DFT results

Compound  Symmetry  Method  Result
Rh2Si (rhodium silicide)  No. 62  r²SCAN  net magnetic moment μ 0.00 μB/atom
NaAlS2 (sodium aluminum sulfide)  No. 140  r2SCAN+rVV10  cell volume per atom 19.6 Å^3/atom
intermetallic MgPd2Al  No. 225  r²SCAN  cell volume per atom 14.8 Å^3/atom
O3RbTeTl  No. 14  r2SCAN+rVV10  E_form -1.33 eV atom⁻¹